According to DFT (r2SCAN), hexagonal Zn15Nb [P-6m2, #187] has a crystal density of 7.67 g/cc.

At the DFT (r2SCAN) level, rhombohedral SiB6 [R-3m, #166] shows a crystal density of 2.38 g/cc. Experiment gives SiB6 (Pnnm) a density of 2.43 g/cm³ (ceramic, sintered).